- reaction Si(SiH3)F2-SiH3 + H2O (Si-Si cleavage, aqueous, Si cluster model), in pure water, 3 extra waters treated explicitly, associative pathway other than the most favorable one found: ωB97M-V/C-PCM//B3LYP-D4 (remark: this method missed its lab check) maximum Gibbs energy rise from the reactants or any minimum to a later transition state at 25 °C 96.1 kJ mol⁻¹
- aqueous cleavage of the Si-O bond of Si(OSiH3)F2-OSiH3 (a cluster model of SiO2) by water (helped by NH4⁺), 3 additional explicit H₂O, etchant at 1 mol L⁻¹, associative reaction path: LC-ωPBE-D3(BJ)/SMD//B3LYP-D4 (remark: this method missed its lab check) maximum Gibbs energy rise from the reactants or any minimum to a later transition state at 25 °C 58.7 kJ mol⁻¹, log10(k_Eyring/s⁻¹) per bond at 25 °C with 1 mol/L etchant 2.5
- Si–H bond cleavage in Si(OH)F2-H by H2O in aqueous solution, neat H₂O, associative path, 3 added explicit H₂O: LC-ωPBE-D3(BJ)/SMD//B3LYP-D4 (remark: this method missed its lab check) maximum Gibbs energy rise from the reactants or any minimum to a later transition state at 25 °C 75.6 kJ mol⁻¹, log10(k_Eyring/s⁻¹) per bond at 25 °C in pure water -0.5
- OH⁻ attack on a Ge(OH)3-SiH3 cluster representing SiGe with Ge–Si bond rupture in aqueous medium, 3 additional explicit H₂O, etchant at 1 mol L⁻¹, associative reaction path: r2SCAN-D4/SMD//B3LYP-D4 (remark: this method missed its lab check; ωB97M-V's barriers for Ge and SiGe are far above those from measured etch rates) maximum Gibbs energy rise from the reactants or any minimum to a later transition state at 25 °C 78.2 kJ mol⁻¹, log10(k_Eyring/s⁻¹) per bond at 25 °C with 1 mol/L etchant -0.9
- aqueous reaction Si(OH)2NH(SiH2NH) (ring cluster model of silicon nitride) + OH⁻ with Si–N cleavage at Si(OH)2-NH, 3 additional explicit H₂O, etchant at 1 mol L⁻¹, associative reaction path: PBE0-D3(BJ)/SMD//B3LYP-D4 (remark: this method missed its lab check; ωB97M-V's Si-N barriers are far below those from measured etch rates) maximum Gibbs energy rise from the reactants or any minimum to a later transition state at 25 °C 46.8 kJ mol⁻¹, log10(k_Eyring/s⁻¹) per bond at 25 °C with 1 mol/L etchant 4.6
- the aqueous cleavage of the Si-Si bond of Si(SiH3)2(OH)-SiH3 (a cluster model of silicon) by HF, 3 further explicit waters, etchant at 1 mol/L, associative path: DLPNO-CCSD(T)/CBS//B3LYP-D4 plus ωB97M-V/SMD solvation (remark: this method missed its lab check) maximum Gibbs energy rise from the reactants or any minimum to a later transition state at 25 °C 105.8 kJ mol⁻¹, log10(k_Eyring/s⁻¹) per bond at 25 °C with 1 mol/L etchant -5.7
- breaking of the Si-N bond by OH⁻(aq) in SiN_x modeled as the cluster Si(NH2)2(OH)-NHSiH3, plus 3 explicit H2O, etchant conc. 1 M, proceeding associatively on a path other than the lowest found: DLPNO-CCSD(T)/CBS//B3LYP-D4 plus ωB97M-V/SMD solvation (remark: this method missed its lab check; ωB97M-V's Si-N barriers are far below those from measured etch rates) maximum Gibbs energy rise from the reactants or any minimum to a later transition state at 25 °C 71.4 kJ mol⁻¹
- the aqueous cleavage of the Si-O bond of Si(OH)3-OSi(OH)F2 (a cluster model of SiO2) by water (helped by H3PO4), 3 further explicit waters, etchant at 1 mol/L, associative path: PBE0-D3(BJ)/SMD//B3LYP-D4 (remark: this method missed its lab check) maximum Gibbs energy rise from the reactants or any minimum to a later transition state at 25 °C 76.9 kJ mol⁻¹, log10(k_Eyring/s⁻¹) per bond at 25 °C with 1 mol/L etchant -0.7
- aqueous cleavage of the Si-C bond of Si(OH)3-C≡CH (a cluster model of a low-k film, as made or after a plasma) by acid hydrolysis with H3O⁺, 3 additional explicit H₂O, etchant at 1 mol L⁻¹, associative reaction path: ωB97M-V/C-PCM//B3LYP-D4 (remark: this method missed its lab check; probably too high, as the hydronium must stay beside the bond) maximum Gibbs energy rise from the reactants or any minimum to a later transition state at 25 °C 155.5 kJ mol⁻¹, log10(k_Eyring/s⁻¹) per bond at 25 °C with 1 mol/L etchant -14.4
- Ge–Ge bond scission by HF2⁻ in water for the germanium model cluster GeH2F–GeH3, 3 additional explicit H₂O, etchant at 1 mol L⁻¹, associative reaction path: LC-ωPBE-D3(BJ)/SMD//B3LYP-D4 (remark: this method missed its lab check; ωB97M-V's barriers for Ge and SiGe are far above those from measured etch rates) maximum Gibbs energy rise from the reactants or any minimum to a later transition state at 25 °C 151.2 kJ mol⁻¹, log10(k_Eyring/s⁻¹) per bond at 25 °C with 1 mol/L etchant -13.7
- HCl-mediated Si–N bond cleavage in the Si(OH)3-NH2 cluster model of SiN_x in water, 3 additional explicit water molecules, 1 M preassociated etchant, direct pathway without an adduct, not the lowest pathway found: LC-ωPBE-D3(BJ)/SMD//B3LYP-D4 (remark: this method missed its lab check; ωB97M-V's Si-N barriers are far below those from measured etch rates) maximum Gibbs energy rise from the reactants or any minimum to a later transition state at 25 °C 54.2 kJ mol⁻¹
- aqueous cleavage of the Al-O bond of Al(OH)2(H2O)-OSi(OH)3 (a cluster model of a silicate of Al) by HO2⁻ (keeping its O-O bond), 3 additional explicit H₂O, etchant at 1 mol L⁻¹, path starting with binding of the new group at the metal center: LC-ωPBE-D3(BJ)/SMD//B3LYP-D4 (remark: this method missed its lab check; the metal has fewer neighbors than in many solids, so may react far more easily than its film; the metal may hold too few waters; ωB97M-V's barriers on metals are below measured ones; forms with a further bridge, which can be much lower, were left out) maximum Gibbs energy rise from the reactants or any minimum to a later transition state at 25 °C 67.3 kJ mol⁻¹, log10(k_Eyring/s⁻¹) per bond at 25 °C with 1 mol/L etchant 1.0
- the aqueous oxidation of the Si-Si bond of SiH-Si across the dimer of a nine-atom cage cut from Si(100) and capped with H (a cluster model of silicon) by HO2⁻, 3 further explicit waters, etchant at 1 mol/L, an alternative to the lowest path found, multistep oxidation: LC-ωPBE-D3(BJ)/SMD//B3LYP-D4 (remark: this method missed its lab check) maximum Gibbs energy rise from the reactants or any minimum to a later transition state at 25 °C 76.7 kJ mol⁻¹
- aqueous Si-N bond scission in Si(OH)3-NHSiF3 (a cluster representing silicon nitride) by HF in the presence of H3O⁺, reactants plus 3 explicit H2O, preformed etchant complex conc. 1 M, associative mechanism: LC-ωPBE-D3(BJ)/SMD//B3LYP-D4 (remark: this method missed its lab check; ωB97M-V's Si-N barriers are far below those from measured etch rates) maximum Gibbs energy rise from the reactants or any minimum to a later transition state at 25 °C 57.6 kJ mol⁻¹, per-bond log10 TST rate (rate in s⁻¹) for 1 M preassociated etchant at T = 25 °C 2.7
- H3PO4-induced Si–O bond rupture in the HSQ model compound SiH2(OSiH3)–OSiH3 in aqueous media, plus 3 explicit H2O, etchant conc. 1 M, proceeding associatively on a path other than the lowest found: LC-ωPBE-D3(BJ)/SMD//B3LYP-D4 (remark: this method missed its lab check) maximum Gibbs energy rise from the reactants or any minimum to a later transition state at 25 °C 70.9 kJ mol⁻¹
- OH⁻ attack on a MoO2(OH)-OMoO2OH cluster representing MoO3 with Mo–O bond rupture in aqueous medium, hydrolysis reaction, 3 additional explicit waters, etchant concentration 1 mol/L: PBE0-D3(BJ)/SMD//B3LYP-D4 (remark: this method missed its lab check; the metal has fewer neighbors than in many solids, so may react far more easily than its film; the metal may hold too few waters; ωB97M-V's barriers on metals are below measured ones; forms with a further bridge, which can be much lower, were left out) maximum Gibbs energy rise from the reactants or any minimum to a later transition state at 25 °C 35.7 kJ mol⁻¹, log10(k_Eyring/s⁻¹) per bond at 25 °C with 1 mol/L etchant 6.5
- HF2⁻ attack in water that opens the Si(OH)2O(SiH2O) ring (a cluster mimicking strained SiO2) at the Si–O bond of Si(OH)2-O, 3 additional explicit H₂O, etchant at 1 mol L⁻¹, associative reaction path: ωB97M-V/SMD//B3LYP-D4 (remark: this method missed its lab check) maximum Gibbs energy rise from the reactants or any minimum to a later transition state at 25 °C 18.9 kJ mol⁻¹, log10(k_Eyring/s⁻¹) per bond at 25 °C with 1 mol/L etchant 9.5, dilute-limit log k at 25 °C (k = second-order Eyring rate constant per bond in M⁻¹ s⁻¹) 9.5
- hydrolytic Si–O scission aided by H2SO4(aq) in the Si(OSiH3)2(CH3)-OSiH3 cluster representing a low-k SiCOH dielectric, reactants plus 3 explicit H2O, preformed etchant complex conc. 1 M, associative mechanism: PBE0-D3(BJ)/SMD//B3LYP-D4 (remark: this method missed its lab check) maximum Gibbs energy rise from the reactants or any minimum to a later transition state at 25 °C 90.8 kJ mol⁻¹, per-bond log10 TST rate (rate in s⁻¹) for 1 M preassociated etchant at T = 25 °C -3.1
- aqueous cleavage of the Si-Si bond of SiH-Si at a corner of a ten-atom cage cut from silicon and capped with H, as on a (111) face (a cluster model of silicon) by F⁻, 3 additional explicit H₂O, etchant at 1 mol L⁻¹, associative reaction path: r2SCAN-D4/SMD//B3LYP-D4 (remark: this method missed its lab check) maximum Gibbs energy rise from the reactants or any minimum to a later transition state at 25 °C 110.3 kJ mol⁻¹, log10(k_Eyring/s⁻¹) per bond at 25 °C with 1 mol/L etchant -6.5
- the aqueous cleavage of the Si-O bond of SiF3-OSiH3 (a cluster model of SiO2) by OH⁻, 3 further explicit waters, etchant at 1 mol/L, associative path: LC-ωPBE-D3(BJ)/SMD//B3LYP-D4 (remark: this method missed its lab check) maximum Gibbs energy rise from the reactants or any minimum to a later transition state at 25 °C 62.5 kJ mol⁻¹, log10(k_Eyring/s⁻¹) per bond at 25 °C with 1 mol/L etchant 1.8
- aqueous Si–N cleavage of the Si(NH2)2(OH)-NH2 cluster model of SiN_x with water as the reactant and H3PO4 as the promoter, with 3 extra explicit solvent waters and 1 molar etchant, a second alternative (associative) to the lowest-lying pathway found: LC-ωPBE-D3(BJ)/SMD//B3LYP-D4 (remark: this method missed its lab check; ωB97M-V's Si-N barriers are far below those from measured etch rates) maximum Gibbs energy rise from the reactants or any minimum to a later transition state at 25 °C 39.6 kJ mol⁻¹
- aqueous cleavage of the Si-O bond of Si(CH3)2-O in the ring Si(CH3)2O(SiH2O)2 (a cluster model of a low-k organosilicate) by water, direct pathway with no adduct intermediate, in pure water, 3 extra water molecules treated explicitly: ωB97M-V/SMD//B3LYP-D4 (remark: this method missed its lab check) maximum Gibbs energy rise from the reactants or any minimum to a later transition state at 25 °C 131.5 kJ mol⁻¹, log10(k_Eyring/s⁻¹) per bond at 25 °C in pure water -10.2
- H3PO4-mediated Si–N bond cleavage in the Si(NH2)2(OH)-NHSiH3 cluster model of SiN_x in water, 3 additional explicit H₂O, etchant at 1 mol L⁻¹, associative reaction path: PBE0-D3(BJ)/SMD//B3LYP-D4 (remark: this method missed its lab check; probably overstates the barrier, as another protonated group would leave first; ωB97M-V's Si-N barriers are far below those from measured etch rates) ΔG‡(25 °C, largest rise from reactants or any earlier minimum, incl. off-path) 49.6 kJ mol⁻¹, log10(k_Eyring/s⁻¹) per bond at 25 °C with 1 mol/L etchant 4.1
- aqueous cleavage of the Si-Si bond of Si(OSiH3)3-SiH3 (a cluster model of silicon under its native oxide) by HF, 3 additional explicit H₂O, etchant at 1 mol L⁻¹, associative reaction path: r2SCAN-D4/SMD//B3LYP-D4 (remark: this method missed its lab check) maximum Gibbs energy rise from the reactants or any minimum to a later transition state at 25 °C 99.3 kJ mol⁻¹, log10(k_Eyring/s⁻¹) per bond at 25 °C with 1 mol/L etchant -4.6
- aqueous cleavage of the Si-B bond of SiH2(OH)-BH3⁻ (a cluster model of boron-doped silicon) by water, in pure water, 3 extra waters treated explicitly, direct reaction without adduct formation, not the most favorable pathway found: ωB97M-V/C-PCM//B3LYP-D4 (remark: this method missed its lab check) maximum Gibbs energy rise from the reactants or any minimum to a later transition state at 25 °C 141.5 kJ mol⁻¹
- OH⁻ attack on a GeHF2-SiH3 cluster representing SiGe with Ge–Si bond rupture in aqueous medium, 3 additional explicit H₂O, etchant at 1 mol L⁻¹, associative reaction path: DLPNO-CCSD(T)/CBS//B3LYP-D4 plus ωB97M-V/SMD solvation (remark: this method missed its lab check; rough, as its top isn't a saddle; ωB97M-V's barriers for Ge and SiGe are far above those from measured etch rates) maximum Gibbs energy rise from the reactants or any minimum to a later transition state at 25 °C 129.3 kJ mol⁻¹, log10(k_Eyring/s⁻¹) per bond at 25 °C with 1 mol/L etchant -9.9
- HF2⁻ attack on an Al(OH)2(H2O)-NHAl(OH)2(H2O) cluster representing AlN with Al–N bond rupture in aqueous medium, 3 additional explicit H₂O, etchant at 1 mol L⁻¹, path starting with binding of the new group at the metal center: PBE0-D3(BJ)/SMD//B3LYP-D4 (remark: this method missed its lab check; the metal has fewer neighbors than in many solids, so may react far more easily than its film; the metal may hold too few waters; ωB97M-V's barriers on metals are below measured ones; forms with a further bridge, which can be much lower, were left out) maximum Gibbs energy rise from the reactants or any minimum to a later transition state at 25 °C 43.8 kJ mol⁻¹, log10(k_Eyring/s⁻¹) per bond at 25 °C with 1 mol/L etchant 5.1
- acidic Si–N hydrolysis (cluster: Si(NH2)3-NHCH3, model for: SiCN, etchant: aq. H3O⁺), 3 additional explicit H₂O, etchant at 1 mol L⁻¹, associative reaction path: LC-ωPBE-D3(BJ)/SMD//B3LYP-D4 (remark: this method missed its lab check; probably overstates the barrier, as another protonated group would leave first; ωB97M-V's Si-N barriers are far below those from measured etch rates) maximum Gibbs energy rise from the reactants or any minimum to a later transition state at 25 °C 45.6 kJ mol⁻¹, log10(k_Eyring/s⁻¹) per bond at 25 °C with 1 mol/L etchant 4.8
- the aqueous cleavage of the Si-H bond of SiH(SiH3)2-H (a cluster model of silicon) by OH⁻, 4 further explicit waters, etchant at 1 mol/L, an alternative to the lowest path found, associative path: ωB97M-V/SMD//B3LYP-D4 (remark: this method missed its lab check) maximum Gibbs energy rise from the reactants or any minimum to a later transition state at 25 °C 73.4 kJ mol⁻¹
- aqueous cleavage of the Si-O bond of Si(CH3)3-OSi(OH)3 (a cluster model of a silylated oxide or low-k film) by water (helped by H2SO4), direct reaction with 1 M pre-associated etchant without forming an adduct, 3 extra explicit solvent waters: ωB97M-V/C-PCM//B3LYP-D4 (remark: this method missed its lab check) maximum Gibbs energy rise from the reactants or any minimum to a later transition state at 25 °C 78.1 kJ mol⁻¹, per-bond log10 TST rate (rate in s⁻¹) for 1 M preassociated etchant at T = 25 °C -0.9
- hydrolytic cleavage by H3O⁺(aq) of the Si–O bond in Si(OSiH3)2(NH2)-OSiH3 (a molecular model of SiO_xN_y), 3 additional explicit H₂O, etchant at 1 mol L⁻¹, associative reaction path: r2SCAN-D4/SMD//B3LYP-D4 (remark: this method missed its lab check) maximum Gibbs energy rise from the reactants or any minimum to a later transition state at 25 °C 26.3 kJ mol⁻¹, log10(k_Eyring/s⁻¹) per bond at 25 °C with 1 mol/L etchant 8.2
- H2SO4-assisted hydrolysis of the Si–O bond in the SiO2 cluster model Si(OH)2F-OSiH3 in aqueous solution, reactants plus 3 explicit H2O, preformed etchant complex conc. 1 M, associative mechanism: ωB97M-V/C-PCM//B3LYP-D4 (remark: this method missed its lab check) maximum Gibbs energy rise from the reactants or any minimum to a later transition state at 25 °C 71.2 kJ mol⁻¹, per-bond log10 TST rate (rate in s⁻¹) for 1 M preassociated etchant at T = 25 °C 0.3